crystal  symmetry  system  method  remark  result
ordered Sn0.5Ge0.3Si0.2  Cm  +1% biaxial strain in the (001) plane  DFT (PBE)  -  strain energy 1.537 meV/atom; mean in-plane stress σ_∥ (positive = tensile) 0.931 GPa
RuTe2  Pa-3  +3% biaxial strain in the (001) plane  DFT (PBE)  -  strain energy 31.80 meV/atom; mean in-plane stress σ_∥ (positive = tensile) 7.069 GPa
In2GeSiO7  Cm  -3% biaxial strain in the (001) plane  DFT (PBEsol)  doubtful  strain energy 12.98 meV/atom
černýite (copper cadmium tin sulfide)  -  +2.4% biaxial strain in the (001) plane, other dimensions held  SevenNet-l3i5 (machine-learned potential)  -  strain energy 9.895 meV/atom; mean in-plane stress σ_∥ (positive = tensile) 2.869 GPa